Calculations on MgK2GeS4 in No. 5 with DFT (r2SCAN) (remark: doubtful) yield a hole effective mass (harmonic mean over directions) of 1.765 mₑ.

Calculations on CdSnAt4 in P21/m with DFT (r2SCAN) yield a hole effective mass (harmonic mean over directions) of 0.683 mₑ.

With r2SCAN+rVV10+SOC, we obtain for ordered Al0.75Ga0.25P0.75Sb0.25 in No. 38 a hole effective mass (harmonic mean over directions) of 0.210 mₑ.

With r2SCAN+D3(BJ), we obtain for ordered PtSe0.25S1.75 in No. 6 (remark: doubtful) a hole effective mass (harmonic mean over directions) of 1.348 mₑ.